DFT results

crystal  symmetry  system  method  remark  ionization potential [eV]
orthorhombic V2O5  Pmmn, #59  (010) surface, film thickness 5.8 Å  HSE06  -  7.65
theta-Al2O3  -  (100) surface, film thickness 5.8 Å  LDA  -  7.22
Ga2AlPAs2  I-4m2, #119  (100) surface, film thickness 5.9 Å  r²SCAN  -  5.47
HfSSe  P3m1, #156  atomically thin sheet, 4 ML  PBE+D3(BJ)  -  5.69
Li2ClF  P4/mmm, #123  (110) surface, film thickness 4.8 Å  PBEsol  doubtful: the cells may differ in a second way, such as a distortion that only some of them made, so their differences needn't come from the stated change  7.70
ordered AlP0.5Sb0.5  R3m, #160  (11-20) surface, film thickness 8.3 Å  PBE0@PBE  -  5.81
In3Se2S  Cm  sheet, 1 layer  LDA  doubtful  5.99
WSSe  R3m, #160  atomically thin sheet, 2 ML  rVV10  doubtful  4.35